DFT results

| crystal | case | functional | remark | result |
|---|---|---|---|---|
| amorphous InGaZnO4 with a low mass density of 5.53 g cm⁻³ | 24 In atoms, defect-free, melt-quenched sample 5 | r2SCAN meta-GGA | such values missed their lab check, which had only other elements; a learned potential made the glass | mean size of the quadrupole coupling C_Q of ¹¹⁵In (over all) 202 MHz; mean size of the quadrupole coupling C_Q of ¹¹⁵In (over the 12 bonded to 5 O) 220 MHz; mean size of the quadrupole coupling C_Q of ¹¹⁵In (over the 11 bonded to 6 O) 175 MHz |
| amorphous SiO2 with 4.1 Si-CH3 groups/nm² | B atom (in BCl2; bonded to 2 Cl, and to C of the surface) of reacted BCl3 (split into CH3BCl2 (with CH3 from the slab, with no bond to the surface) and Cl (on Si)), areal coverage of 0.69 per square nanometer | PBEsol ΔSCF on r2SCAN+rVV10 geometries | its lab check passed, but had no case like this; one small patch, and a learned potential made the glass; other products may be lower | core-level B 1s binding energy (from the vacuum level of the adsorbate-free surface, calibrated to one measured line) 197.72 eV |